[PBE0-D3(BJ)//ωB97X-D3(BJ)] reaction CFCl3(g) → CCl3(g) + F(g) (remark: not checked against measurements): bond dissociation energy at 0 K = 4.32 eV
[ωB97M-V//ωB97X-D3(BJ)] the gas-phase dissociation In(NH2) → In + NH2 (remark: not checked against measurements): bond dissociation energy at 0 K = 3.04 eV
[ωB97M-V//ωB97X-D3(BJ)] gas-phase dissociation GaCl(OiPr) → Ga(OiPr) + Cl (remark: not checked against measurements): bond dissociation energy at 0 K = 2.10 eV
[r2SCAN-D4//ωB97X-D3(BJ)] the gas-phase dissociation MoCl(OEt) → Mo(OEt) + Cl (remark: not checked against measurements): bond dissociation energy at 0 K = 4.32 eV
[ωB97M-V//ωB97X-D3(BJ)] gas-phase dissociation TiCl3(NEtMe) → TiCl3 + NEtMe (remark: not checked against measurements): bond dissociation energy at 0 K = 2.90 eV
[PBE0-D3(BJ)//ωB97X-D3(BJ)] the gas-phase dissociation Ir(EtCp)(cod) → Ir(cod) + EtCp, cod: 1,5-cyclooctadiene (remark: not checked against measurements): bond dissociation energy at 0 K = 4.96 eV
[ωB97M-V//ωB97X-D3(BJ)] gas-phase dissociation Ru(C2Me2)(CO)3 → Ru(C2Me2)(CO)2 + CO, C2Me2: 2-butyne (remark: not checked against measurements): bond dissociation energy at 0 K = 1.42 eV
[B2GP-PLYP-D3(BJ)//ωB97X-D3(BJ)] reaction CCl2Br2(g) → CClBr2(g) + Cl(g) (remark: not checked against measurements): bond dissociation energy at 0 K = 2.83 eV
[B2GP-PLYP-D3(BJ)//ωB97X-D3(BJ)] gas-phase dissociation GaH2(OSiMe3) → GaH2 + OSiMe3 (remark: not checked against measurements): bond dissociation energy at 0 K = 4.90 eV
[CCSD(T)//ωB97X-D3(BJ)] the gas-phase dissociation AlMe2(OH) → AlMe(OH) + CH3 (remark: not checked against measurements): bond dissociation energy at 0 K = 3.53 eV
[r2SCAN-D4//ωB97X-D3(BJ)] reaction GeHI2(g) → GeI2(g) + H(g) (remark: not checked against measurements): bond dissociation energy at 0 K = 1.58 eV
[r2SCAN-D4//ωB97X-D3(BJ)] SnH3(NH2) → SnH3 + NH2 (gas phase) (remark: not checked against measurements): bond dissociation energy at 0 K = 2.91 eV
[CCSD(T)//ωB97X-D3(BJ)] reaction SiF3(SH)(g) → SiF2(SH)(g) + F(g) (remark: not checked against measurements): bond dissociation energy at 0 K = 6.93 eV
[B2GP-PLYP-D3(BJ)//ωB97X-D3(BJ)] the gas-phase dissociation CF3CF=CHF → CF3CCHF + F, parent molecule: (Z)-1,2,3,3,3-pentafluoropropene (remark: not checked against measurements): bond dissociation energy at 0 K = 5.15 eV
[B2GP-PLYP-D3(BJ)//ωB97X-D3(BJ)] the gas-phase dissociation Te(SiMe3)Cl → TeCl + SiMe3 (remark: not checked against measurements): bond dissociation energy at 0 K = 2.89 eV
[r2SCAN-D4//ωB97X-D3(BJ)] reaction CrO2Cl2(g) → CrOCl2(g) + O(g) (remark: not checked against measurements; the double hybrid and the other functionals disagree): bond dissociation energy at 0 K = 4.68 eV
[ωB97M-V//ωB97X-D3(BJ)] Te(NH2)2 → Te(NH2) + NH2 (gas phase) (remark: not checked against measurements): bond dissociation energy at 0 K = 2.29 eV
[ωB97M-V//ωB97X-D3(BJ)] the gas-phase dissociation SbEt3 → SbEt2 + C2H5 (remark: not checked against measurements): bond dissociation energy at 0 K = 2.37 eV
[PBE0-D3(BJ)//ωB97X-D3(BJ)] reaction SOF3(g) → SOF2(g) + F(g) (remark: not checked against measurements): bond dissociation energy at 0 K = 1.09 eV
[B2GP-PLYP-D3(BJ)//ωB97X-D3(BJ)] WO(OH)2 → WO(OH) + OH (gas phase) (remark: not checked against measurements): bond dissociation energy at 0 K = 5.41 eV
[r2SCAN-D4//ωB97X-D3(BJ)] reaction InFI2(g) → InI2(g) + F(g) (remark: not checked against measurements): bond dissociation energy at 0 K = 4.39 eV
[r2SCAN-D4//ωB97X-D3(BJ)] Zr(SiCl3)Cl3 → ZrCl3 + SiCl3 (gas phase) (remark: not checked against measurements): bond dissociation energy at 0 K = 2.31 eV
[CCSD(T)//ωB97X-D3(BJ)] the gas-phase dissociation H2NCH2CH2NH2 → CH2NH2 + CH2NH2, parent molecule: ethylenediamine (remark: not checked against measurements): bond dissociation energy at 0 K = 3.23 eV
[PBE0-D3(BJ)//ωB97X-D3(BJ)] the gas-phase dissociation PH2(OtBu) → PH2 + OtBu (remark: not checked against measurements): bond dissociation energy at 0 K = 3.18 eV
[PBE0-D3(BJ)//ωB97X-D3(BJ)] gas-phase dissociation RhCp(CNMe) → Rh(CNMe) + Cp, CNMe: methyl isocyanide (remark: not checked against measurements; a ground state's spin is unsure): bond dissociation energy at 0 K = 2.93 eV
[B2GP-PLYP-D3(BJ)//ωB97X-D3(BJ)] gas-phase dissociation GeH2(OMe) → GeH2 + OCH3 (remark: not checked against measurements): bond dissociation energy at 0 K = 2.70 eV
[r2SCAN-D4//ωB97X-D3(BJ)] gas-phase dissociation SiHMe(OEt)2 → SiH(OEt)2 + CH3 (remark: not checked against measurements): bond dissociation energy at 0 K = 3.71 eV
[PBE0-D3(BJ)//ωB97X-D3(BJ)] the gas-phase dissociation GaMeBr2 → GaMeBr + Br (remark: not checked against measurements): bond dissociation energy at 0 K = 3.75 eV
[CCSD(T)//ωB97X-D3(BJ)] the gas-phase dissociation FeF(CO)2 → FeF(CO) + CO (remark: not checked against measurements; a ground state's spin is unsure; spin-contaminated): bond dissociation energy at 0 K = 0.71 eV
[PBE0-D3(BJ)//ωB97X-D3(BJ)] reaction SnH2(PH3)(g) → SnH(PH3)(g) + H(g) (remark: not checked against measurements): bond dissociation energy at 0 K = 2.56 eV
[PBE0-D3(BJ)//ωB97X-D3(BJ)] unimolecular decomposition of S2Cl2 to 2 SCl in the gas phase, parent molecule: disulfur dichloride (remark: not checked against measurements): bond dissociation energy at 0 K = 2.68 eV
[CCSD(T)//ωB97X-D3(BJ)] gas-phase dissociation InCl(OEt) → In(OEt) + Cl (remark: not checked against measurements): bond dissociation energy at 0 K = 1.94 eV